{"compound": "bare (0001) surface of α-Al₂O₃", "system": "surface Al atom (bonded to 3 O, and to N of the adsorbate; 0.3 Å above the adsorbate-free surface's top heavy atom) beside intact adsorbed SiH2(NMe2)2, coverage 0.73 per nm²", "method": "r2SCAN ΔSCF on r2SCAN+rVV10 geometries", "remark": "its lab check passed, but had no case like this; partly dissociated, with a bond stretched by over 18%; a bond of the surface opens", "ΔBE(Al 2p3/2) vs. the substrate peak [eV]": -0.86, "initial-state component of the Al 2p3/2 binding energy shift with respect to the substrate line [eV]": -1.10, "core-hole screening contribution to the Al 2p3/2 BE shift relative to the substrate signal [eV]": 0.24}